[r2SCAN] Na2CoS2 (Ibam): mean phonon frequency (Na) = 147 cm-1, mean phonon frequency (Co) = 172 cm-1, mean phonon frequency (S) = 211 cm-1